Simulation summary

r2SCAN+D3 run on K4Nb6O17 (Pna21, no. 33) (remark: the highest polar mode's) finished: TO(Γ) frequency = 926 cm^-1
SCAN run on YB6 (Pm-3m, no. 221) finished: G_iso = 86.1 GPa, E (polycrystalline average) = 223 GPa, polycrystalline Poisson's ratio ν = 0.295, stiffness matrix element C11 = 487 GPa, stiffness matrix element C12 = 29.0 GPa, stiffness matrix element C13 = 29.0 GPa [expt.: Young's modulus 383 GPa]